First-principles data

We ran GGA-PBEsol on CaMgPd2O6 (Amm2, No. 38) and found that its shear modulus (Hill average) is 36.89 GPa, its Young's modulus (Hill average) is 102.3 GPa, its Poisson's ratio (Hill average) is 0.387, its longitudinal speed of sound in a polycrystal is 5.816 km/s and its transverse speed of sound in a polycrystal is 2.499 km/s.
When CsLiS (P6_3/mmc, No. 194) is calculated with PET-OMAD-S (machine-learned potential), the shear modulus (Hill average) is 11.85 GPa, the Young's modulus (Hill average) is 30.44 GPa, the elastic constant C11 is 33.99 GPa, the elastic constant C12 is 19.61 GPa, the elastic constant C13 is 14.01 GPa and the elastic constant C33 is 49.79 GPa.
When Nb3Rh (Pm-3n, No. 223) is calculated with PET-OMAD-S (machine-learned potential), the shear modulus (Hill average) is 73.00 GPa, the Young's modulus (Hill average) is 193.3 GPa, the elastic constant C11 is 320.3 GPa, the elastic constant C12 is 114.1 GPa, the elastic constant C44 is 57.76 GPa and the Poisson's ratio (Hill average) is 0.324.
When Rb2H2SSe (Pm, No. 6) is calculated with SevenNet-l3i5 (machine-learned potential), the shear modulus (Hill average) is 4.44 GPa, the Young's modulus (Hill average) is 11.31 GPa, the Poisson's ratio (Hill average) is 0.275, the longitudinal speed of sound in a polycrystal is 2.290 km/s, the transverse speed of sound in a polycrystal is 1.276 km/s and the elastic Debye temperature is 137.9 K.
We ran SevenNet-0+D3(BJ) (machine-learned potential) on InPO4 (I41/amd) and found that its shear modulus (Hill average) is 58.88 GPa, its Young's modulus (Hill average) is 156.7 GPa, its elastic constant C11 is 236.6 GPa, its elastic constant C12 is 53.42 GPa, its elastic constant C13 is 130.4 GPa and its elastic constant C33 is 378.2 GPa.
When CuGeBiTe (R3m, No. 160) is calculated with SevenNet-0 (machine-learned potential), the shear modulus (Hill average) is 8.15 GPa, the Young's modulus (Hill average) is 23.10 GPa, the elastic constant C11 is 60.70 GPa, the elastic constant C12 is 42.27 GPa, the elastic constant C13 is 35.72 GPa and the elastic constant C33 is 66.06 GPa.
When CsAg2YCl6 (R-3, No. 148) is calculated with GGA-PBEsol, the shear modulus (Hill average) is 4.84 GPa, the Young's modulus (Hill average) is 13.04 GPa, the elastic constant C11 is 24.23 GPa, the elastic constant C12 is 12.64 GPa and the elastic constant C13 is 8.43 GPa.
When AgCu2Al2 (P3m1) is calculated with PET-MAD-S 1.6 (machine-learned potential), the shear modulus (Hill average) is 54.06 GPa, the Young's modulus (Hill average) is 138.9 GPa, the elastic constant C11 is 181.1 GPa, the elastic constant C12 is 84.19 GPa, the elastic constant C13 is 51.73 GPa and the elastic constant C33 is 228.5 GPa.
When La2PtAl3 (R-3m, No. 166) is calculated with MACE-MPA-0 (machine-learned potential), the shear modulus (Hill average) is 38.24 GPa, the Young's modulus (Hill average) is 98.14 GPa, the elastic constant C11 is 122.3 GPa, the elastic constant C12 is 48.23 GPa, the elastic constant C13 is 54.36 GPa and the elastic constant C33 is 120.9 GPa.
When TiIrCoAl (F-43m, No. 216) is calculated with SevenNet-l3i5 (machine-learned potential), the shear modulus (Hill average) is 23.85 GPa, the Young's modulus (Hill average) is 68.75 GPa, the elastic constant C11 is 197.9 GPa, the elastic constant C12 is 195.0 GPa, the elastic constant C44 is 72.52 GPa and the Poisson's ratio (Hill average) is 0.442.
When Cr6AlSi (P4/mmm, No. 123) is calculated with PET-OMat-S (machine-learned potential), the shear modulus (Hill average) is 107.7 GPa, the Young's modulus (Hill average) is 261.0 GPa, the elastic constant C11 is 299.8 GPa, the elastic constant C12 is 56.68 GPa, the elastic constant C13 is 88.21 GPa and the elastic constant C33 is 296.1 GPa.
We ran PET-OMAD-S (machine-learned potential) on Pd2AlIn3 (Pn-3m, No. 224) and found that its shear modulus (Hill average) is 24.32 GPa, its Young's modulus (Hill average) is 67.06 GPa, its highest zone-centre vibration of the computed cell is 206.7 cm⁻¹, its energy of mixing from PdAl2 and PdIn2 in the Fm-3m structure is 48.25 meV/atom, its Poisson's ratio (Hill average) is 0.379 and its longitudinal speed of sound in a polycrystal is 3.965 km/s.